LDA predicts that Fe6ZrSi5Ge (space group P-6m2) (remark: not the ground state; doubtful: it includes the strain energy of another functional's geometry) has a mixing enthalpy with respect to P6/mmm ZrFe6Ge6 and P6/mmm ZrFe6Si6 of 8.015 meV/atom.